DFT results

formula; case; method; remark; result
an N vacancy near the interface of SiO2 on the polar faces of GaN; 3.9 Å into the GaN from interface 1, the Ga face, (0001), of GaN against SiO2, at a site bonded to 4 Ga; DFT-r2SCAN; "one site in one model; the same calculation in HSE06 missed its lab check"; Et − Ev (+1/0), GaN 2.24 eV
N-vacancy defect near the interface between Al2O3 and GaN(0001); 1.5 Å into the GaN from interface 1, the Ga face, (0001), of GaN against Al2O3, at a site bonded to 4 Ga; DFT-HSE06; "one site in one model; one charge is only metastable; not converged with the cell's size; this method missed its lab check"; "Et − Ev (-1/-2), GaN 4.12 eV; EC − Et (-1/-2, GaN) -0.91 eV; Fermi level above the amorphous Al2O3 VBM at which charge states -1 and -2 have equal formation energy 4.53 eV; conduction band minimum of amorphous Al2O3 minus the (-1/-2) charge transition level 0.90 eV; Et − Ev (-1/-3), GaN 4.09 eV; EC − Et (-1/-3, GaN) -0.88 eV"
interstitial H near the interface of pseudomorphic Al0.25Ga0.75N on GaN(0001); 2.5 Å into the GaN from interface 2, the N face, (000-1), of GaN against Al0.25Ga0.75N, bonded to 1 N at charge +1, bonded to 3 Ga at charge -1; DFT-r2SCAN; "one site in one model; the same calculation in HSE06 missed its lab check"; Et − Ev (+1/-1), GaN 2.25 eV
near-interface V_N, Si3N4 on the polar faces of GaN; 4.0 Å into the amorphous Si3N4 from interface 2, the N face, (000-1), of GaN against Si3N4, at a site bonded to 3 Si; DFT-r2SCAN; "one site in one model; one charge is only metastable; the defect moves or rebonds away from this site; the same calculation in HSE06 missed its lab check"; Et − Ev (+1/-1), GaN 2.49 eV